Simulation summary

Calculations on ZnBeB (#216) with vdW-DF2 yield a Debye temperature from elastic constants of 592.8 K. Calculations on Ir2NiGa (P4/mmm) with DFT (PBEsol) yield a Debye temperature from elastic constants of 339.3 K. With hybrid DFT (HSE06), we obtain for SnCuHf$_2$ (#123) a Debye temperature from elastic constants of 250.0 K. With DFT (PBEsol), we obtain for WAlScO$_6$ (#163) a Debye temperature from elastic constants of 586.9 K. With DFT (PBEsol), we obtain for NbCu$_3$S$_2$Te$_2$ (#35) a Debye temperature from elastic constants of 254.6 K. Calculations on PdHf$_3$ (#123) with DFT (PBEsol) yield a Debye temperature from elastic constants of 245.7 K. Calculations on Fe3RuPt4 (I4/mmm) with MACE-MPA-0 (machine-learned potential) (remark: not the ground state) yield a Debye temperature from elastic constants of 368.8 K. With DFT (PBEsol), we obtain for Ag1 Al5 Mo1 Nb1 (Pmm2, orthorhombic) a Debye temperature from elastic constants of 521.6 K. Calculations on AgAlTe2 (P-4m2) with DFT (PBEsol) yield a Debye temperature from elastic constants of 188.0 K. Calculations on PbNa$_2$GeTe$_4$ (#121) with DFT (PBEsol) yield a Debye temperature from elastic constants of 88.63 K. Calculations on Ca$_3$SeC$_3$ (#187) with SG4 yield a Debye temperature from elastic constants of 401.9 K. Calculations on RbCN (#59) with vdW-DF-cx yield a Debye temperature from elastic constants of 164.4 K. Calculations on Ga$_2$AuCu$_5$ (#139) with PET-OMAD-S (machine-learned potential) yield a Debye temperature from elastic constants of 256.9 K. Calculations on CdTaTi$_2$ (#225) with DFT (PBEsol) yield a Debye temperature from elastic constants of 258.6 K. Calculations on Mo$_2$RuNb (#123) with DFT (PBEsol) yield a Debye temperature from elastic constants of 402.0 K. With PET-OMAD-S (machine-learned potential), we obtain for InGa2SbAs2 (Cm) a Debye temperature from elastic constants of 252.9 K.